First-principles data

Crystal & Space group & System & Functional & Remark & Result & measured \\
\hline
CdPb$_{4}$Te$_{5}$ & I4/m, #87 & - & r2SCAN & - & a 10.17 angstrom; cell length c 6.485 angstrom; mass per unit volume 7.819 g/cm³; average nearest-neighbour interatomic distance 3.129 angstrom; minimum nearest-neighbour distance 3.063 angstrom & - \\
perovskite KO$_{3}$Ta & - & neutral oxygen vacancy, 40-atom cell & revPBE & doubtful: the moment doesn't fit the electron count, so bands are partly filled on this k-mesh & computed maximum gap around the Fermi energy 1.448 eV; computed occupied-unoccupied gap 0.000 eV & KO3Ta (Pm-3m): band gap = 3.6 eV (n-type) \\
GeSiW & I4mm, #107 & - & PET-MAD-S 1.6 (machine-learned potential) & - & bulk modulus 189 GPa & - \\
IrSi & - & (100) slab, about 8 Å thick & r2SCAN & - & E$_{vac}$ − E$_{F}$ 5.08 eV & - \\
C$_{2}$HfSi & P3m1, #156 & phosphorus dopant on a carbon site (next to 1 Si), 1 in 16 & PBE0 & doubtful & computed maximum gap around the Fermi energy 1.034 eV & - \\
Cu$_{2}$O$_{4}$Pd & C2/c, #15 & neutral oxygen vacancy, 28-atom cell & r2SCAN & - & computed occupied-unoccupied gap 0.000 eV & - \\
Mo$_{3}$Te$_{8}$Zr & Pm, #6 & - & r2SCAN & - & electronic density of states near the Fermi level (within about 0.4 eV) 0.478 states/eV per atom & - \\
MoN$_{5}$W$_{4}$ & P$\bar{6}$m2, #187 & neutral molybdenum vacancy, 40-atom cell & rev-vdW-DF2 & - & electronic density of states near the Fermi level (within about 0.4 eV) 0.461 states/eV per atom & - \\
ScGaAl2O6 & R3 & neutral Al vacancy (site 1 of 2), 40-atom cell, from the pure elements & PBEsol & doubtful: it includes the strain energy of another functional's geometry & defect formation energy 12.29 eV & - \\
CSi$_{2}$ & C2/m, #12 & (010) surface plane, 6.5 Å film & Tersoff (force field) & - & specific surface energy 1.55 J/m² & - \\
MoSe$_{3}$Te$_{5}$W$_{3}$ & Pm, #6 & phosphorus dopant on a selenium site (site 1 of 3), 1 in 6 & PBE+D3(BJ) & - & electronic density of states near the Fermi level (within about 0.4 eV) 0.321 states/eV per atom & - \\
Cd$_{5}$MgS$_{3}$Te$_{3}$ & Pm, #6 & neutral sulfur vacancy (next to 4 Cd), 24-atom cell, from the pure elements & PBEsol & doubtful: it includes the strain energy of another functional's geometry & defect formation energy 3.24 eV & - \\